First-principles data

rhombohedral Zn3InGaO6 [R3m], point defect Si_Ga by r2SCAN with HSE06 band edges → (1+/0) charge transition level above the VBM 2.77 eV, (1+/0) charge transition level below the CBM 0.03 eV
LuxBi1−xVO4 (x = 0.5) [I4_1/a], random solid solution by r2SCAN meta-GGA → alloy formation energy relative to the end members 6.4 meV/atom, regular-solution coefficient of the mixing energy 0.154 eV per shared site, ρ_calc 7.08 g cm⁻³, V/V_Vegard − 1 0.0 %